Relaxed structures from a DFT study of CO2 adsorbed on Ni/Si-terminated NiSi(111) precovered with 8.6 CO per nm²

They can include metastable forms and reference structures, such as a clean host or a free molecule. Learned potentials proposed many of the starting structures, and made any amorphous part.

A slab (C11Ni42O12Si48), relaxed in rev-vdW-DF2 with the first 51 atoms held:
113
Lattice="12.2077 0 0 -3.6401 9.4845 0 0 0 25" pbc="T T F"
Si 10.925 0.632 6
Si 5.643 3.794 6
Si 0.36 6.955 6
Ni 10.224 2.833 6.214
Ni 4.942 5.995 6.214
Ni -0.341 9.156 6.214
Si 5.426 0.475 6.349
Si 0.144 3.637 6.349
Si 7.069 6.798 6.349
Si 1.746 1.488 6.425
Si 8.671 4.65 6.425
Si 3.389 7.811 6.425
Ni 3.874 2.291 6.56
Ni -1.409 5.453 6.56
Ni 5.516 8.614 6.56
Si 8.455 1.331 6.774
Si 3.172 4.492 6.774
Si -2.11 7.654 6.774
Ni 6.365 2.25 7.511
Ni 1.083 5.412 7.511
Ni 8.008 8.573 7.511
Ni -0.119 1.743 7.78
Ni 6.806 4.905 7.78
Ni 1.523 8.066 7.78
Si 9.998 2.662 8.517
Si 4.716 5.824 8.517
Si -0.567 8.985 8.517
Ni 2.372 1.702 8.731
Ni 9.297 4.863 8.731
Ni 4.015 8.025 8.731
Si 6.102 0.357 8.942
Si 4.499 2.505 8.866
Si 0.82 3.518 8.942
Si -0.783 5.667 8.866
Si 7.745 6.68 8.942
Si 6.142 8.828 8.866
Ni 8.229 1.16 9.077
Ni 2.947 4.321 9.077
Ni -2.336 7.483 9.077
Si 0.603 0.2 9.291
Si 7.528 3.361 9.291
Si 2.246 6.522 9.291
Ni 10.721 1.119 10.028
Ni 5.438 4.28 10.028
Ni 0.156 7.441 10.028
Ni 4.236 0.612 10.296
Ni -1.046 3.773 10.296
Ni 5.879 6.934 10.296
Si 2.147 1.531 11.033
Si 9.072 4.692 11.033
Si 3.789 7.854 11.033
Ni 8.36 6.88 11.175
Ni 6.718 0.579 11.309
Ni 1.385 3.746 11.273
Si 3.547 4.54 11.329
Si 8.87 1.383 11.376
Si 5.247 2.409 11.439
Si -1.71 7.695 11.389
Si -0.118 5.571 11.488
Si 6.877 8.684 11.498
Ni 2 6.349 11.633
Ni -3.242 9.479 11.566
Ni 7.347 3.185 11.654
Si -0.319 2.205 11.829
Si 6.614 5.408 11.831
Si 1.292 8.575 11.873
Ni 3.336 2.617 12.593
Ni 9.783 3.172 12.632
Ni 4.443 6.265 12.553
Ni -0.817 9.475 12.599
Ni 4.966 8.912 12.672
Ni -2.012 5.826 12.801
Si 8.161 6.715 13.507
Si 1.19 3.486 13.612
Si 6.631 0.313 13.687
Si 4.252 4.322 13.848
Si 0.887 0.326 13.875
Si 9.493 1.247 13.874
Ni 5.935 2.647 13.885
Si 2.623 6.952 13.859
Si 8.03 3.804 14.008
Ni 0.544 5.747 13.958
Si -1.033 7.534 13.954
Ni 7.25 8.862 14.053
Si 3.904 1.277 14.242
Ni -0.555 2.072 14.19
Ni 6.293 5.344 14.185
Si -1.264 4.316 14.271
Si 5.38 7.453 14.296
Ni 1.034 8.621 14.27
C 2.806 3.28 14.511
C 7.972 0.888 15.086
C -2.073 8.51 15.281
O 3.067 2.216 15.418
C 3.867 7.284 15.51
C 5.822 2.54 15.678
C 0.908 5.598 15.705
C 8.874 3.984 15.81
O 10.18 4.433 15.786
C 7.137 8.749 15.851
C -0.371 2.112 15.984
C 6.233 5.518 15.986
C 0.997 8.713 16.073
O 7.981 0.711 16.275
O -2.169 8.514 16.473
O 3.591 7.301 16.663
O 5.692 2.466 16.814
O 8.318 3.751 16.849
O 1.105 5.421 16.822
O 7.105 8.672 16.995
O -0.142 2.127 17.105
O 6.157 5.679 17.117
O 0.946 8.829 17.21

A slab (C11Ni42O12Si48), relaxed in rev-vdW-DF2 with the first 51 atoms held:
113
Lattice="12.2077 0 0 -3.6401 9.4845 0 0 0 25" pbc="T T F"
Si 10.925 0.632 6
Si 5.643 3.794 6
Si 0.36 6.955 6
Ni 10.224 2.833 6.214
Ni 4.942 5.995 6.214
Ni -0.341 9.156 6.214
Si 5.426 0.475 6.349
Si 0.144 3.637 6.349
Si 7.069 6.798 6.349
Si 1.746 1.488 6.425
Si 8.671 4.65 6.425
Si 3.389 7.811 6.425
Ni 3.874 2.291 6.56
Ni -1.409 5.453 6.56
Ni 5.516 8.614 6.56
Si 8.455 1.331 6.774
Si 3.172 4.492 6.774
Si -2.11 7.654 6.774
Ni 6.365 2.25 7.511
Ni 1.083 5.412 7.511
Ni 8.008 8.573 7.511
Ni -0.119 1.743 7.78
Ni 6.806 4.905 7.78
Ni 1.523 8.066 7.78
Si 9.998 2.662 8.517
Si 4.716 5.824 8.517
Si -0.567 8.985 8.517
Ni 2.372 1.702 8.731
Ni 9.297 4.863 8.731
Ni 4.015 8.025 8.731
Si 6.102 0.357 8.942
Si 4.499 2.505 8.866
Si 0.82 3.518 8.942
Si -0.783 5.667 8.866
Si 7.745 6.68 8.942
Si 6.142 8.828 8.866
Ni 8.229 1.16 9.077
Ni 2.947 4.321 9.077
Ni -2.336 7.483 9.077
Si 0.603 0.2 9.291
Si 7.528 3.361 9.291
Si 2.246 6.522 9.291
Ni 10.721 1.119 10.028
Ni 5.438 4.28 10.028
Ni 0.156 7.441 10.028
Ni 4.236 0.612 10.296
Ni -1.046 3.773 10.296
Ni 5.879 6.934 10.296
Si 2.147 1.531 11.033
Si 9.072 4.692 11.033
Si 3.789 7.854 11.033
Ni 8.36 6.879 11.175
Ni 6.719 0.578 11.309
Ni 1.385 3.746 11.273
Si 3.548 4.538 11.329
Si 8.87 1.38 11.377
Si 5.248 2.408 11.438
Si -1.709 7.694 11.39
Si -0.117 5.57 11.488
Si 6.878 8.683 11.498
Ni 2.001 6.348 11.633
Ni -3.242 9.478 11.565
Ni 7.347 3.183 11.654
Si -0.317 2.204 11.828
Si 6.615 5.407 11.83
Si 1.293 8.574 11.873
Ni 3.337 2.615 12.594
Ni 9.784 3.17 12.63
Ni 4.445 6.263 12.552
Ni -0.817 9.473 12.599
Ni 4.968 8.907 12.674
Ni -2.01 5.824 12.801
Si 8.163 6.709 13.507
Si 1.191 3.483 13.612
Si 6.632 0.31 13.684
Si 4.253 4.319 13.848
Si 0.888 0.323 13.874
Si 9.498 1.243 13.872
Ni 5.934 2.642 13.886
Si 2.626 6.95 13.859
Si 8.03 3.794 14.008
Ni 0.545 5.744 13.957
Si -1.031 7.531 13.954
Ni 7.253 8.858 14.052
Si 3.902 1.273 14.243
Ni -0.553 2.069 14.189
Ni 6.296 5.337 14.184
Si -1.264 4.314 14.272
Si 5.386 7.447 14.296
Ni 1.037 8.617 14.27
C 2.806 3.279 14.511
C 7.978 0.877 15.081
C -2.068 8.509 15.281
O 3.067 2.215 15.418
C 3.873 7.27 15.512
C 5.823 2.516 15.678
C 0.917 5.586 15.702
C 8.876 3.965 15.809
O 10.177 4.428 15.785
C 7.143 8.726 15.849
C -0.369 2.099 15.983
C 6.232 5.493 15.985
C 1.004 8.702 16.073
O 7.99 0.69 16.269
O -2.16 8.515 16.473
O 3.601 7.273 16.666
O 5.693 2.426 16.814
O 8.326 3.713 16.847
O 1.117 5.401 16.818
O 7.116 8.634 16.993
O -0.144 2.103 17.105
O 6.157 5.636 17.119
O 0.962 8.806 17.211

A slab (C11Ni42O12Si48), relaxed in rev-vdW-DF2 with the first 51 atoms held:
113
Lattice="12.2077 0 0 -3.6401 9.4845 0 0 0 25" pbc="T T F"
Si 10.925 0.632 6
Si 5.643 3.794 6
Si 0.36 6.955 6
Ni 10.224 2.833 6.214
Ni 4.942 5.995 6.214
Ni -0.341 9.156 6.214
Si 5.426 0.475 6.349
Si 0.144 3.637 6.349
Si 7.069 6.798 6.349
Si 1.746 1.488 6.425
Si 8.671 4.65 6.425
Si 3.389 7.811 6.425
Ni 3.874 2.291 6.56
Ni -1.409 5.453 6.56
Ni 5.516 8.614 6.56
Si 8.455 1.331 6.774
Si 3.172 4.492 6.774
Si -2.11 7.654 6.774
Ni 6.365 2.25 7.511
Ni 1.083 5.412 7.511
Ni 8.008 8.573 7.511
Ni -0.119 1.743 7.78
Ni 6.806 4.905 7.78
Ni 1.523 8.066 7.78
Si 9.998 2.662 8.517
Si 4.716 5.824 8.517
Si -0.567 8.985 8.517
Ni 2.372 1.702 8.731
Ni 9.297 4.863 8.731
Ni 4.015 8.025 8.731
Si 6.102 0.357 8.942
Si 4.499 2.505 8.866
Si 0.82 3.518 8.942
Si -0.783 5.667 8.866
Si 7.745 6.68 8.942
Si 6.142 8.828 8.866
Ni 8.229 1.16 9.077
Ni 2.947 4.321 9.077
Ni -2.336 7.483 9.077
Si 0.603 0.2 9.291
Si 7.528 3.361 9.291
Si 2.246 6.522 9.291
Ni 10.721 1.119 10.028
Ni 5.438 4.28 10.028
Ni 0.156 7.441 10.028
Ni 4.236 0.612 10.296
Ni -1.046 3.773 10.296
Ni 5.879 6.934 10.296
Si 2.147 1.531 11.033
Si 9.072 4.692 11.033
Si 3.789 7.854 11.033
Ni 8.356 6.859 11.206
Ni 6.681 0.579 11.286
Ni 1.388 3.738 11.295
Si 8.839 1.382 11.353
Si 5.194 2.418 11.432
Si 3.561 4.556 11.375
Si -1.705 7.675 11.399
Si 6.857 8.704 11.437
Ni 2.04 6.33 11.46
Ni 7.303 3.205 11.633
Si -0.07 5.542 11.572
Ni -3.249 9.472 11.622
Si -0.297 2.233 11.871
Si 6.503 5.418 11.89
Si 1.309 8.511 11.875
Ni 9.748 3.107 12.599
Ni 4.965 8.921 12.641
Ni -0.795 9.463 12.58
Ni 3.31 2.649 12.655
Ni -1.995 5.779 12.832
Ni 4.295 6.293 12.77
Si 8.161 6.615 13.518
Si 6.461 0.334 13.613
Si 2.204 6.605 13.713
Ni 5.872 2.59 13.813
Si 1.149 3.637 13.769
Si 0.943 0.442 13.873
Si 9.516 1.153 13.893
Si 7.91 3.815 13.867
Ni 7.415 8.825 13.869
Si 4.193 4.335 13.998
Si -1.101 7.555 13.98
Si 3.877 1.23 14.263
Ni -0.611 2.096 14.251
Ni 6.219 5.423 14.308
Si 5.36 7.566 14.341
Ni 1.026 8.532 14.287
Si -1.544 4.238 14.411
Ni 0.192 5.712 14.441
C 8.049 0.145 14.559
C 2.781 3.247 14.604
C -2.025 8.693 15.285
O 3.078 2.15 15.47
O 4.608 8.581 15.502
C 6.176 2.388 15.557
C 9.116 4.08 15.566
C 7.371 8.611 15.643
C -0.438 2.119 16.04
C 6.253 5.488 16.098
C 1.23 8.628 16.059
C 0.131 5.67 16.229
O -1.994 8.72 16.483
O 6.323 2.22 16.687
O 8.824 4.075 16.718
O 7.396 8.475 16.786
O 3.25 6.091 16.983
O -0.265 2.164 17.172
O 6.25 5.552 17.244
O 1.411 8.708 17.189
O 0.148 5.598 17.376
C 3.53 6.674 17.963
O 3.81 7.249 18.936

A slab (C11Ni42O12Si48), relaxed in rev-vdW-DF2 with the first 51 atoms held:
113
Lattice="12.2077 0 0 -3.6401 9.4845 0 0 0 25" pbc="T T F"
Si 10.925 0.632 6
Si 5.643 3.794 6
Si 0.36 6.955 6
Ni 10.224 2.833 6.214
Ni 4.942 5.995 6.214
Ni -0.341 9.156 6.214
Si 5.426 0.475 6.349
Si 0.144 3.637 6.349
Si 7.069 6.798 6.349
Si 1.746 1.488 6.425
Si 8.671 4.65 6.425
Si 3.389 7.811 6.425
Ni 3.874 2.291 6.56
Ni -1.409 5.453 6.56
Ni 5.516 8.614 6.56
Si 8.455 1.331 6.774
Si 3.172 4.492 6.774
Si -2.11 7.654 6.774
Ni 6.365 2.25 7.511
Ni 1.083 5.412 7.511
Ni 8.008 8.573 7.511
Ni -0.119 1.743 7.78
Ni 6.806 4.905 7.78
Ni 1.523 8.066 7.78
Si 9.998 2.662 8.517
Si 4.716 5.824 8.517
Si -0.567 8.985 8.517
Ni 2.372 1.702 8.731
Ni 9.297 4.863 8.731
Ni 4.015 8.025 8.731
Si 6.102 0.357 8.942
Si 4.499 2.505 8.866
Si 0.82 3.518 8.942
Si -0.783 5.667 8.866
Si 7.745 6.68 8.942
Si 6.142 8.828 8.866
Ni 8.229 1.16 9.077
Ni 2.947 4.321 9.077
Ni -2.336 7.483 9.077
Si 0.603 0.2 9.291
Si 7.528 3.361 9.291
Si 2.246 6.522 9.291
Ni 10.721 1.119 10.028
Ni 5.438 4.28 10.028
Ni 0.156 7.441 10.028
Ni 4.236 0.612 10.296
Ni -1.046 3.773 10.296
Ni 5.879 6.934 10.296
Si 2.147 1.531 11.033
Si 9.072 4.692 11.033
Si 3.789 7.854 11.033
Ni 8.355 6.858 11.209
Ni 6.683 0.579 11.284
Ni 1.387 3.739 11.294
Si 8.84 1.386 11.353
Si 5.199 2.417 11.428
Si 3.561 4.555 11.373
Si -1.705 7.674 11.402
Si 6.857 8.705 11.435
Ni 2.039 6.33 11.461
Ni 7.305 3.207 11.636
Si -0.072 5.542 11.573
Ni -3.25 9.472 11.621
Si -0.298 2.233 11.872
Si 6.5 5.419 11.892
Si 1.311 8.512 11.879
Ni 3.317 2.64 12.646
Ni 9.747 3.111 12.605
Ni 4.965 8.926 12.639
Ni -0.794 9.46 12.579
Ni -1.996 5.78 12.837
Ni 4.294 6.296 12.765
Si 8.157 6.613 13.522
Si 6.461 0.343 13.613
Si 2.2 6.609 13.711
Ni 5.873 2.597 13.816
Si 1.139 3.643 13.753
Si 0.941 0.438 13.87
Si 9.516 1.156 13.894
Si 7.907 3.828 13.87
Ni 7.413 8.825 13.867
Si 4.19 4.334 13.982
Si -1.095 7.555 13.987
Si 3.876 1.228 14.264
Ni -0.61 2.098 14.252
Ni 6.204 5.428 14.312
Si 5.361 7.572 14.337
Ni 1.032 8.537 14.292
Si -1.548 4.24 14.421
Ni 0.193 5.711 14.449
C 8.048 0.148 14.557
C 2.775 3.244 14.572
C -2.019 8.698 15.288
O 3.068 2.159 15.459
O 4.608 8.583 15.498
C 6.161 2.403 15.561
C 9.104 4.101 15.57
C 7.373 8.621 15.643
C -0.399 2.13 16.035
C 6.188 5.508 16.107
C 1.288 8.598 16.066
C 0.154 5.664 16.239
O -1.987 8.735 16.485
O 6.291 2.247 16.695
O 8.801 4.122 16.72
O 7.402 8.492 16.787
O -0.183 2.189 17.16
O 1.511 8.646 17.189
O 6.135 5.584 17.25
O 0.187 5.585 17.385
O 3.207 4.418 17.454
C 3.235 3.399 18.034
O 3.266 2.394 18.625

A slab (C11Ni42O12Si48), relaxed in rev-vdW-DF2 with the first 51 atoms held:
113
Lattice="12.2077 0 0 -3.6401 9.4845 0 0 0 25" pbc="T T F"
Si 10.925 0.632 6
Si 5.643 3.794 6
Si 0.36 6.955 6
Ni 10.224 2.833 6.214
Ni 4.942 5.995 6.214
Ni -0.341 9.156 6.214
Si 5.426 0.475 6.349
Si 0.144 3.637 6.349
Si 7.069 6.798 6.349
Si 1.746 1.488 6.425
Si 8.671 4.65 6.425
Si 3.389 7.811 6.425
Ni 3.874 2.291 6.56
Ni -1.409 5.453 6.56
Ni 5.516 8.614 6.56
Si 8.455 1.331 6.774
Si 3.172 4.492 6.774
Si -2.11 7.654 6.774
Ni 6.365 2.25 7.511
Ni 1.083 5.412 7.511
Ni 8.008 8.573 7.511
Ni -0.119 1.743 7.78
Ni 6.806 4.905 7.78
Ni 1.523 8.066 7.78
Si 9.998 2.662 8.517
Si 4.716 5.824 8.517
Si -0.567 8.985 8.517
Ni 2.372 1.702 8.731
Ni 9.297 4.863 8.731
Ni 4.015 8.025 8.731
Si 6.102 0.357 8.942
Si 4.499 2.505 8.866
Si 0.82 3.518 8.942
Si -0.783 5.667 8.866
Si 7.745 6.68 8.942
Si 6.142 8.828 8.866
Ni 8.229 1.16 9.077
Ni 2.947 4.321 9.077
Ni -2.336 7.483 9.077
Si 0.603 0.2 9.291
Si 7.528 3.361 9.291
Si 2.246 6.522 9.291
Ni 10.721 1.119 10.028
Ni 5.438 4.28 10.028
Ni 0.156 7.441 10.028
Ni 4.236 0.612 10.296
Ni -1.046 3.773 10.296
Ni 5.879 6.934 10.296
Si 2.147 1.531 11.033
Si 9.072 4.692 11.033
Si 3.789 7.854 11.033
Ni 8.351 6.872 11.189
Ni 6.705 0.592 11.279
Si 8.858 1.405 11.348
Ni 1.401 3.737 11.27
Si 5.234 2.421 11.428
Si 3.573 4.566 11.353
Si -1.709 7.684 11.384
Si 6.87 8.709 11.418
Si -0.103 5.548 11.493
Ni 2.012 6.321 11.596
Ni -3.241 9.47 11.609
Ni 7.333 3.205 11.654
Si -0.305 2.212 11.829
Si 1.325 8.561 11.839
Si 6.547 5.42 11.867
Ni 3.341 2.638 12.613
Ni 4.993 8.946 12.616
Ni -0.756 9.474 12.561
Ni 9.744 3.131 12.652
Ni 4.376 6.317 12.715
Ni -1.982 5.778 12.799
Si 8.201 6.603 13.503
Si 6.53 0.385 13.619
Si 1.195 3.503 13.643
Ni 7.49 8.827 13.84
Si 1.027 0.397 13.878
Si 9.571 1.155 13.877
Ni 5.948 2.636 13.861
Si 4.258 4.315 13.902
Si 2.494 6.787 13.93
Si -1.033 7.541 13.904
Si 7.974 3.816 13.991
Ni 0.404 5.705 14.035
Si 3.916 1.257 14.239
Ni -0.54 2.046 14.199
Si -1.328 4.241 14.29
Ni 6.256 5.409 14.28
Si 5.494 7.583 14.278
Ni 1.086 8.587 14.257
C 2.813 3.27 14.546
C 8.119 0.15 14.553
C -1.943 8.612 15.271
O 3.106 2.193 15.434
O 4.714 8.571 15.464
C 6.036 2.311 15.62
C 7.46 8.614 15.615
C 2.996 6.416 15.713
C 8.798 3.903 15.807
O 10.1 4.337 15.799
C 0.402 5.627 15.825
C -0.356 2.064 15.992
C 1.104 8.665 16.049
C 6.198 5.527 16.074
O -1.928 8.601 16.468
O 5.979 2.009 16.728
O 8.24 3.645 16.842
O 3.273 6.24 16.816
O 7.478 8.469 16.756
O 0.41 5.519 16.971
O -0.141 2.063 17.116
O 6.143 5.638 17.213
O 1.186 8.713 17.192

A slab (C10Ni42O10Si48), relaxed in rev-vdW-DF2 with the first 51 atoms held:
110
Lattice="12.2077 0 0 -3.6401 9.4845 0 0 0 25" pbc="T T F"
Si 10.925 0.632 6
Si 5.643 3.794 6
Si 0.36 6.955 6
Ni 10.224 2.833 6.214
Ni 4.942 5.995 6.214
Ni -0.341 9.156 6.214
Si 5.426 0.475 6.349
Si 0.144 3.637 6.349
Si 7.069 6.798 6.349
Si 1.746 1.488 6.425
Si 8.671 4.65 6.425
Si 3.389 7.811 6.425
Ni 3.874 2.291 6.56
Ni -1.409 5.453 6.56
Ni 5.516 8.614 6.56
Si 8.455 1.331 6.774
Si 3.172 4.492 6.774
Si -2.11 7.654 6.774
Ni 6.365 2.25 7.511
Ni 1.083 5.412 7.511
Ni 8.008 8.573 7.511
Ni -0.119 1.743 7.78
Ni 6.806 4.905 7.78
Ni 1.523 8.066 7.78
Si 9.998 2.662 8.517
Si 4.716 5.824 8.517
Si -0.567 8.985 8.517
Ni 2.372 1.702 8.731
Ni 9.297 4.863 8.731
Ni 4.015 8.025 8.731
Si 6.102 0.357 8.942
Si 4.499 2.505 8.866
Si 0.82 3.518 8.942
Si -0.783 5.667 8.866
Si 7.745 6.68 8.942
Si 6.142 8.828 8.866
Ni 8.229 1.16 9.077
Ni 2.947 4.321 9.077
Ni -2.336 7.483 9.077
Si 0.603 0.2 9.291
Si 7.528 3.361 9.291
Si 2.246 6.522 9.291
Ni 10.721 1.119 10.028
Ni 5.438 4.28 10.028
Ni 0.156 7.441 10.028
Ni 4.236 0.612 10.296
Ni -1.046 3.773 10.296
Ni 5.879 6.934 10.296
Si 2.147 1.531 11.033
Si 9.072 4.692 11.033
Si 3.789 7.854 11.033
Ni 8.368 6.878 11.174
Ni 6.712 0.575 11.314
Ni 1.398 3.747 11.273
Si 3.55 4.545 11.331
Si 8.861 1.37 11.37
Si 5.211 2.404 11.412
Si -1.713 7.679 11.404
Si -0.123 5.552 11.521
Si 6.88 8.683 11.493
Ni 0.395 0.001 11.583
Ni 7.312 3.172 11.613
Ni 2.006 6.355 11.616
Si 6.622 5.403 11.838
Si -0.31 2.228 11.853
Si 1.284 8.568 11.869
Ni 9.818 3.143 12.548
Ni 3.326 2.633 12.616
Ni 4.451 6.266 12.557
Ni -0.826 9.477 12.598
Ni 4.97 8.899 12.676
Ni -1.978 5.784 12.86
Si 8.181 6.697 13.497
Si 6.644 0.283 13.7
Si 1.147 3.552 13.655
Ni 5.844 2.594 13.815
Si 7.928 3.705 13.839
Si 0.863 0.381 13.889
Si 9.515 1.264 13.856
Si 4.231 4.348 13.873
Ni 0.577 5.82 13.872
Si 2.632 6.926 13.867
Si -1.042 7.529 13.944
Ni 7.261 8.862 14.042
Ni -0.589 2.144 14.214
Ni 6.301 5.331 14.2
Si 3.839 1.249 14.257
Si 5.395 7.447 14.306
Ni 1.038 8.597 14.266
C 2.785 3.29 14.516
Si 10.117 4.292 14.663
C 7.991 0.897 15.066
C -2.074 8.551 15.265
O 3.036 2.224 15.428
C 3.895 7.24 15.534
C 5.807 2.521 15.603
C 0.693 5.504 15.624
C 7.166 8.741 15.838
C -0.463 2.248 16.002
C 6.476 5.427 15.985
C 1.015 8.67 16.068
O 8.03 0.745 16.261
O -2.131 8.546 16.46
O 0.845 5.313 16.748
O 3.631 7.212 16.689
O 5.805 2.495 16.752
O 7.152 8.665 16.983
O -0.302 2.284 17.136
O 6.629 5.51 17.119
O 0.983 8.755 17.209
